compound & space group & theory & result \\
\hline
BaTeF$_{6}$ & P2$_{1}$/c, no. 14 & DFT-r2SCAN & fluorine 2p occupation number per atom 5.7; F 2p-band center vs. VBM (occupied states) -2.91 eV \\
NaUF$_{5}$·H$_{2}$O & P2$_{1}$/c, no. 14 & r2SCAN+U & hydrogen 1s occupation number per atom 0.3; H 1s-band center vs. VBM (occupied states) -7.71 eV; fluorine 2p occupation number per atom 5.5; F 2p-band center vs. VBM (occupied states) -4.34 eV \\
EuAg$_{2}$SiS$_{4}$ & I222, no. 23 & DFT-r2SCAN & sulfur 3p occupation number per atom 4.8; S 3p-band center vs. VBM (occupied states) -4.46 eV \\
Rb$_{2}$Sn$_{3}$Cl$_{8}$ (rubidium tin chloride) & C2/m, no. 12 & r2SCAN+rVV10 & rubidium 4p occupation number per atom 6.0; Rb 4p-band center vs. VBM (occupied states) -9.77 eV; tin 5s occupation number per atom 1.9; Sn 5s-band center vs. VBM (occupied states) -4.53 eV; tin 5p occupation number per atom 1.4; chlorine 3p occupation number per atom 5.5 \\
ZrNiC (zirconium nickel carbide) & P-62m, no. 189 & DFT-r2SCAN & zirconium 4d occupation number per atom 3.0; DOS-weighted average of E − E$_{F}$ over occupied Zr 4d states -3.43 eV; nickel 3d occupation number per atom 8.8; DOS-weighted average of E − E$_{F}$ over occupied Ni 3d states -2.26 eV; carbon 2p occupation number per atom 3.4; DOS-weighted average of E − E$_{F}$ over occupied C 2p states -3.92 eV \\
RhPtZnIn & Pmmm & DFT-r2SCAN & indium 5s occupation number per atom 1.1; DOS-weighted average of E − E$_{F}$ over occupied In 5s states -6.98 eV; indium 5p occupation number per atom 2.3; DOS-weighted average of E − E$_{F}$ over occupied In 5p states -4.39 eV \\
YPd$_{2}$Ga$_{2}$ intermetallic & I4/mmm, no. 139 & DFT-r2SCAN & yttrium 4d occupation number per atom 1.8; DOS-weighted average of E − E$_{F}$ over occupied Y 4d states -2.35 eV; palladium 4d occupation number per atom 9.3; DOS-weighted average of E − E$_{F}$ over occupied Pd 4d states -3.64 eV; gallium 4s occupation number per atom 1.1; DOS-weighted average of E − E$_{F}$ over occupied Ga 4s states -6.84 eV \\
Fr$_{2}$TlVF$_{6}$ (francium thallium vanadium fluoride) & R-3m, no. 166 & r2SCAN+U & thallium 6s occupation number per atom 1.9; Tl 6s-band center vs. VBM (occupied states) -3.87 eV; thallium 6p occupation number per atom 0.5; Tl 6p-band center vs. VBM (occupied states) -5.83 eV; vanadium 3d occupation number per atom 2.9; V 3d-band center vs. VBM (occupied states) -2.24 eV \\
LaPtSn intermetallic & P-62m, no. 189 & DFT-r2SCAN & tin 5s occupation number per atom 1.4; DOS-weighted average of E − E$_{F}$ over occupied Sn 5s states -7.89 eV; tin 5p occupation number per atom 2.7; DOS-weighted average of E − E$_{F}$ over occupied Sn 5p states -3.12 eV \\
CuU$_{3}$O$_{10}$ (copper uranium oxide) & P-1, no. 2 & r2SCAN+U & oxygen 2p occupation number per atom 4.5; O 2p-band center vs. VBM (occupied states) -2.76 eV \\
GaAl$_{4}$P$_{5}$ (gallium aluminum phosphide) & Imm2, no. 44 & DFT-r2SCAN & gallium 4s occupation number per atom 1.0; Ga 4s-band center vs. VBM (occupied states) -6.82 eV; gallium 4p occupation number per atom 1.8; aluminum 3p occupation number per atom 1.7; phosphorus 3p occupation number per atom 3.9; P 3p-band center vs. VBM (occupied states) -2.55 eV \\
Cs$_{2}$TlBr$_{5}$ (cesium thallium bromide) & Pnma, no. 62 & r2SCAN+rVV10 & cesium 5p occupation number per atom 6.0; Cs 5p-band center vs. VBM (occupied states) -6.73 eV; thallium 6s occupation number per atom 1.1; Tl 6s-band center vs. VBM (occupied states) -5.89 eV; thallium 6p occupation number per atom 1.4; bromine 4p occupation number per atom 5.5 \\
Ca$_{3}$NiPd$_{8}$ intermetallic & R-3m, no. 166 & DFT-r2SCAN & nickel 3d occupation number per atom 8.8; DOS-weighted average of E − E$_{F}$ over occupied Ni 3d states -1.87 eV; palladium 4d occupation number per atom 9.5; DOS-weighted average of E − E$_{F}$ over occupied Pd 4d states -2.62 eV \\
La$_{4}$PtAg$_{3}$ intermetallic & Pmm2, no. 25 & DFT-r2SCAN & silver 4d occupation number per atom 9.7; DOS-weighted average of E − E$_{F}$ over occupied Ag 4d states -5.31 eV \\
RbAg$_{2}$SbSe$_{4}$ & I-42m, no. 121 & r2SCAN+rVV10 & rubidium 4p occupation number per atom 6.0; Rb 4p-band center vs. VBM (occupied states) -10.88 eV; silver 4d occupation number per atom 9.9; Ag 4d-band center vs. VBM (occupied states) -3.80 eV; antimony 5s occupation number per atom 1.5; Sb 5s-band center vs. VBM (occupied states) -11.12 eV \\
Sr$_{3}$Ga$_{2}$Sn$_{2}$ intermetallic & Immm, no. 71 & DFT-r2SCAN & tin 5p occupation number per atom 3.6; DOS-weighted average of E − E$_{F}$ over occupied Sn 5p states -1.99 eV \\
K$_{5}$HBr$_{4}$ & I4/mmm, no. 139 & r2SCAN+rVV10 & potassium 3p occupation number per atom 6.0; K 3p-band center vs. VBM (occupied states) -13.01 eV; hydrogen 1s occupation number per atom 1.6; H 1s-band center vs. VBM (occupied states) -0.14 eV; bromine 4p occupation number per atom 5.8; Br 4p-band center vs. VBM (occupied states) -2.12 eV \\
Y$_{2}$Rh$_{5}$InB$_{2}$ (yttrium rhodium indium boride) & P4/mbm, no. 127 & DFT-r2SCAN & indium 5p occupation number per atom 2.2; DOS-weighted average of E − E$_{F}$ over occupied In 5p states -3.07 eV; boron 2p occupation number per atom 2.4; DOS-weighted average of E − E$_{F}$ over occupied B 2p states -4.09 eV \\
Ba$_{3}$Te$_{2}$O$_{9}$ & R-3c, no. 167 & DFT-r2SCAN & barium 5p occupation number per atom 5.9; Ba 5p-band center vs. VBM (occupied states) -10.39 eV; tellurium 5s occupation number per atom 0.7; Te 5s-band center vs. VBM (occupied states) -8.78 eV; tellurium 5p occupation number per atom 1.3; Te 5p-band center vs. VBM (occupied states) -4.69 eV \\
Rh$_{2}$Zn$_{3}$Ga$_{2}$ intermetallic & C2/m, no. 12 & DFT-r2SCAN & gallium 4p occupation number per atom 2.5; DOS-weighted average of E − E$_{F}$ over occupied Ga 4p states -4.19 eV \\
Zr$_{4}$ZnO$_{2}$ (zirconium zinc oxide) & Cmcm, no. 63 & DFT-r2SCAN & zirconium 4d occupation number per atom 3.0; DOS-weighted average of E − E$_{F}$ over occupied Zr 4d states -2.47 eV; zinc 3d occupation number per atom 9.9; DOS-weighted average of E − E$_{F}$ over occupied Zn 3d states -7.59 eV; oxygen 2p occupation number per atom 4.8; DOS-weighted average of E − E$_{F}$ over occupied O 2p states -7.25 eV \\
Pd$_{6}$GaAl$_{5}$ intermetallic & Immm, no. 71 & DFT-r2SCAN & aluminum 3p occupation number per atom 2.2; DOS-weighted average of E − E$_{F}$ over occupied Al 3p states -4.37 eV \\
V & Pm-3n & DFT-r2SCAN & vanadium 3d occupation number per atom 4.0; DOS-weighted average of E − E$_{F}$ over occupied V 3d states -1.39 eV \\
LaGe (lanthanum germanide) & Cmcm, no. 63 & DFT-r2SCAN & germanium 4p occupation number per atom 2.7; DOS-weighted average of E − E$_{F}$ over occupied Ge 4p states -2.28 eV \\